Simulation summary

* uncharged OV defect in a (0, 0, −2)%-strained 3C-SiC crystal: VASP (PBE, k-mesh) ZPL 1.047 eV, Huang-Rhys (HR) factor S 1.22, radiative lifetime (τr) 71.6 ns
* OV⁰ in 3C-SiC at (+1.8, +1.8, 0)% strain: our DFT code (r2SCAN) ZPL 1.284 eV, Huang-Rhys (HR) factor S 1.78, radiative lifetime (τr) 28.2 ns